DFT results

Crystal & Symmetry & Case & Theory & Result \\
\hline
MgHfZn11 & P-1 & Ag substituting for Zn (site 5 of 7), 1 in 22 & r²SCAN & density of states within about 0.4 eV of the Fermi level 0.226 states/eV per atom \\
Li$_2$SiTeO$_6$ & No. 146 & neutral lithium vacancy ($\mathrm{V_{Li}}$) (6-fold site), 70-atom supercell & r²SCAN+D3(BJ) & calculated widest gap near the Fermi level 4.338 eV; calculated gap between filled and empty levels 0.000 eV \\